Crystal  Symmetry  System  Theory  Remark  Result
amorphous HfO2 surface with an OH density of 6.7 nm⁻²  -  (cyclopentadienyl)tris(dimethylamido)hafnium adsorbed on a full inhibitor layer of trimethoxy(propyl)silane (bound by Si(nPr)(OMe)3 + H* → SiC5H13O2* + CH4O; 2.5 per nm²), 1.19 nm² periodic slab model  transition-state theory on optB88-vdW//r2SCAN+rVV10  not checked against measurements; one patch of a glass that a learned potential made; with estimated vibrations  log10 of the rate constant for non-dissociative desorption in s⁻¹ at 150 °C 9.4; log10 of the rate constant for non-dissociative desorption in s⁻¹ at 250 °C 11.3; log10 of the rate constant for non-dissociative desorption in s⁻¹ at 350 °C 12.5
gas-phase RhH(OAc)2 fragmenting into Rh(OAc)2 and atomic hydrogen  -  -  PBE0-D3(BJ)//ωB97X-D3(BJ)  not checked against measurements  energy required to break the bond at T = 0 K 2.46 eV
N adsorbed on clean Mo(110), coverage 3.6 nm⁻²  -  in-plane supercell area: 0.84 nm2  r2SCAN+rVV10  from a provisional projection  mean N-Mo ICOHP for added N bonded to 3 Mo -5.10 eV; avg. N-Mo bond order from ICOBI, added N on 3 Mo 0.78
GaSb  F-43m, cubic  Shockley partial of 30° character, Burgers vector 1/6⟨112⟩, line along ⟨110⟩, glide plane (111), core structure: Ga core: glide set, with its core atoms paired along the line; Sb core: glide set, unreconstructed, dipole array with cores 21 Å apart  dielectric-dependent r2SCAN hybrid on r2SCAN geometries  the same calculation in r2SCAN missed its lab check; the cell has little or no gap, so it may not be converged; an electronic state is unsure; the structures' cores lie at unlike spacings  ΔE_core per unit dislocation length, referenced to the structure most stable in r2SCAN, averaged over the Ga-core and Sb-core dislocations 0.049 eV/Å
gas-phase dissociation InMeF2⁻ → InMeF⁻ + F  -  -  ωB97M-V//ωB97X-D3(BJ)  not checked against measurements  energy change on dissociation at 0 K 4.27 eV
B2H6 adsorbed on α-cristobalite SiO2(101) with 4.9 Si-CH3 per nm²  -  coverage 0.61 per nm², intact  r2SCAN+rVV10  -  surface deformation energy 0.01 eV; molecular deformation energy on adsorption 0.00 eV; interaction energy of the deformed adsorbate and surface -0.21 eV; dispersion component of the adsorption energy from the nonlocal correlation functional -0.15 eV
F_O in amorphous In-Zn oxide (In:Zn = 1:1)  -  O site with Zn–O = 1.96 Å and In–O = 2.02, 2.14 Å before defect formation  r2SCAN meta-GGA  a learned potential made the glass; not checked against measurements; one site in one model  ΔE for filling V_O with ½F2 (q = 0 → +1, EF = E_CBM, negative if favorable) -4.77 eV; ΔE for filling V_O with ½F2 (q = +2 → +1, EF = E_CBM, negative if favorable) -4.34 eV
gas-phase oxidative addition Ru(tmm)(CO)2 + SiH2Cl2 → Ru(SiH2Cl)(tmm)Cl(CO)2  -  tmm: trimethylenemethane  transition-state theory with Eckart tunneling on ωB97M-V//ωB97X-D3(BJ)  this method missed its lab check on rates; overstated, as the saddle lies below the reactants; may be far slower at low pressure; the pair may be trapped as a complex  log10 of the per-collision reaction probability at 100 °C in the high-pressure limit -4.2; log10 of the per-collision reaction probability at 200 °C in the high-pressure limit -4.7; log10 of the per-collision reaction probability at 300 °C in the high-pressure limit -5.0; log10 of the per-collision reaction probability at 400 °C in the high-pressure limit -5.2
beta-Si3N4  P63/m, hexagonal  H_i–P_Si pair, charge -1, spin 1/2, about C1 symmetry, nucleus: N with 3 Si at 1.72 to 1.74 Å, 3.0 Å from the atom with the most spin  PBEsol on HSE06 geometries  this charge is never the stable one  a_iso(¹⁴N) 3.86 MHz; ¹⁴N anisotropic hyperfine constant b (A∥ = a + 2b) 1.92 MHz; e²Qq/h (¹⁴N) -2.26 MHz; spin-up minus spin-down electron count in the atom's Voronoi cell 0.046 electrons
Ge_Ru in RuSi(110) (CsCl type, Ru/Si termination, depth 4.2 Å)  -  -  BEEF-vdW on rescaled rev-vdW-DF2 geometries  the same calculation in rev-vdW-DF2 missed its lab check on pure metals  formation energy of substitutional Ge on the Ru site (referenced to the elemental solids) 4.16 eV
Si0.5Ge0.5(100)(2×1) with one H per dimer atom  -  etch step (*Ge)SiF3 + HF(g) → *GeH + SiF4(g) (HF breaking the last Si-Ge back bond; once the site has reacted with 2 HF), bonded neighbors of one Si in the initial state: F (1.58 Å), F (1.59 Å), F (1.59 Å), Ge (2.37 Å), lateral cell area 1.22 nm²  rev-vdW-DF2//r2SCAN+rVV10  not checked against measurements; one random arrangement of the alloy  reactant adsorption energy before reaction (negative means binding) -0.23 eV; overall reaction energy, separated reactants to separated products -1.20 eV; ΔE_rxn (separated reactants → adsorbed products, before desorption) -1.42 eV; product desorption energy 0.22 eV
gas-phase dissociation Si(vinyl)F3 → Si(vinyl)F2 + F  -  -  CCSD(T)//ωB97X-D3(BJ)  not checked against measurements  energy required to break the bond at T = 0 K 7.08 eV
0.25 ML O(hcp)/Ru(0001)-(2×2)  -  Si atom (bonded to N and 3 C) of intact adsorbed trimethyl(pyrrolidino)silane, adsorbed at a surface density of 0.99 × 10¹⁴ per cm²  r2SCAN ΔSCF on r2SCAN+rVV10 geometries  not checked against measurements  initial-state part of the Si 2p3/2 shift (relative to Si bonded to N and 3 C in gaseous SiMe3(NC4H8), after adding the adsorbate-free surface's work function) 1.59 eV
InGaZnO4 in the amorphous state  -  Ga atom (bonded to 4 O at 1.82 to 1.89 Å), sample 4, generated by quenching, no defect introduced  r2SCAN meta-GGA  such values missed their lab check; a learned potential made the glass  nuclear quadrupole coupling constant C_Q of ⁷¹Ga -12.4 MHz; asymmetry ηQ of the quadrupole coupling tensor 0.39
an isolated pair of neutral Zr and Nb atoms  -  lowest electronic state found, head-on collision, by centre-of-mass energy  scalar-relativistic ωB97M-V  not checked against measurements  classical turning point at 1 eV 1.723 angstrom; classical turning point at 3 eV 1.665 angstrom; classical turning point at 10 eV 1.539 angstrom; classical turning point at 30 eV 1.366 angstrom; classical turning point at 100 eV 1.133 angstrom; classical turning point at 300 eV 0.906 angstrom
CoSi  P213, cubic  point defect Si_i  RPBE + transition-state theory with r2SCAN vibrations  the same calculation in r2SCAN missed its lab check on diffusion in compounds; its lowest form is Si on Co's site plus Co interstitial  log10 Dd (Dd in cm²/s, diffusivity of the defect itself, T = 300 °C) -6.9
WSe2  P63/mmc  cleavage on the (0001) plane, 2H polytype, cut between atomic planes 3.25 Å apart, with Se outermost on both sides  r2SCAN+rVV10  not checked against measurements  relaxed work of separation W_sep in the 1×1 surface cell (both surfaces combined) 0.374 J m-2; rigid decohesion energy (sum over both surfaces, no relaxation) 0.374 J m-2; σ_max of the rigid traction–separation curve 1.72 GPa; opening displacement at peak traction 0.7 angstrom
amorphous WN with one W atom replaced by Sb  -  unweighted average over sites  r2SCAN meta-GGA  not checked against measurements; a learned potential made the glass  substitution energy with bulk Sb and bulk W as reference states 2.97 eV
amorphous 3:1:1 indium-gallium-zinc oxide  -  In atom (bonded to 5 O; 3.74 Å from the defect) at an O vacancy holding one H (charge -1; as H on metal; the missing O was bonded to 2 In and 1 Zn; nearest metals Ga at 1.1 Å, Zn at 1.8 Å, Zn at 2.0 Å, In at 3.3 Å and Zn at 3.4 Å)  r2SCAN meta-GGA  such values missed their lab check, which had only other elements; a learned potential made the glass; it may ionize in a larger cell; metals trap two of the electrons, and in HSE06 such forms are almost never as stable as charge +1  ¹¹⁵In nuclear quadrupole coupling constant (C_Q) 307 MHz; asymmetry ηQ of the quadrupole coupling tensor 0.54
aqueous AlF2(H2O)-OAl(OH)2(H2O) + HF2⁻ reaction (Al–O cleavage, Al2O3 cluster model)  -  3 added explicit waters, c(etchant) = 1 mol/L, via initial addition of the new group to the metal  ωB97M-V/C-PCM//B3LYP-D4  this method missed its lab check; the metal has fewer neighbors than in many solids, so may react far more easily than its film; the metal may hold too few waters; ωB97M-V's barriers on metals are below measured ones; forms with a further bridge, which can be much lower, were left out  maximum Gibbs energy rise from the reactants or any minimum to a later transition state at 25 °C 24.9 kJ/mol; log10 of the pseudo-first-order Eyring rate constant per bond in s⁻¹ at 25 °C and 1 mol/L etchant 8.4
wurtzite GaN with Mg on 16.7% of the cation sites and Zr on 16.7% of the cation sites  -  stress-free, one quasi-random Ga32Mg8Zr8N48 cell, lowest unconstrained path found for polarization reversal in 48 formula units  HSE06 on r2SCAN+rVV10 geometries  not checked against measurements  ferroelectric switching barrier 82.5 meV per formula unit
single Br-for-Ti substitution 4.2 Å deep in the Si-terminated C49-TiSi2(021) slab  -  axes a < c < b, Br relaxes off the site  BEEF-vdW on rescaled rev-vdW-DF2 geometries  the same calculation in rev-vdW-DF2 missed its lab check on pure metals; the real surface would probably be partly covered by its own adatoms; reference state: metastable, as a structure with a displaced host atom lies over 1 eV lower  impurity segregation energy, E(this site) − E(same site type 4.5 Å deep) 0.12 eV
gaseous Ru(O)H⁺  -  cation of: hydridooxoruthenium  ωB97M-V//ωB97X-D3(BJ)  a ground state's spin is unsure  ground-state 2S + 1 value 3
the reaction Ir(CH2CHCH2)3* → Ir(CH2CHCH2)2(CH2CCH2)* + H* on Ir(111)  -  -  rev-vdW-DF2  -  dTS(C-H), breaking bond 1.83 angstrom; ν_imag of the transition state (magnitude, slab frozen) 91 cm⁻¹; net Bader charge of the adsorbate at the transition state 0.16 e; zero-point energy contribution to the forward activation barrier -0.12 eV